Nb3Fe [Pm-3n]; DFT (PBE); density: 8.46 g/cm³; energy above competing phases: 40 meV/atom; cohesive energy: 6.49 eV/atom; states at Fermi level: 0.90 per eV per atom
Cl5FeW [C2/m]; r²SCAN+U+rVV10; density: 4.19 g/cm³
LaS3Y [Cmcm]; r²SCAN+rVV10; density: 4.43 g/cm³; energy above competing phases: 5 meV/atom; cohesive energy: 6.06 eV/atom
CuMn2O4 [P4122]; DFT (r2SCAN); density: 5.41 g/cm³; energy above competing phases: 75 meV/atom; cohesive energy: 4.76 eV/atom; vs observed: CuMn2O4 (Fd-3m): density 5.01 g/cm³
CNb2S MAX phase; DFT (PBE); density: 6.92 g/cm³; energy above competing phases: 20 meV/atom; cohesive energy: 7.05 eV/atom; states at Fermi level: 0.41 per eV per atom
Cd2O4Sn [Pbam]; DFT (PBE); density: 7.32 g/cm³; energy above competing phases: -10 meV/atom; cohesive energy: 3.75 eV/atom
ordered Zr0.5Ti0.5O2 [Pnc2]; DFT (r2SCAN); density: 4.95 g/cm³; energy above competing phases: 35 meV/atom; cohesive energy: 7.12 eV/atom; vs observed: Zr0.5Ti0.5O2 (orthorhombic, Pbcn): density 5.15 g/cm³ (theoretical density from unit cell)
NbCoAs [Pnma]; DFT (PBE); density: 8.91 g/cm³; energy above competing phases: -63 meV/atom; cohesive energy: 5.52 eV/atom; states at Fermi level: 0.82 per eV per atom